Calculated properties

According to r2SCAN, a dilute Dy solute in beta-W has a heat of solution of Dy on W's site of 2.50 eV, a heat of solution of Dy on W's site at saturation of 2.50 eV and a change of volume by one atom of Dy on W's site of 6.7 Å³.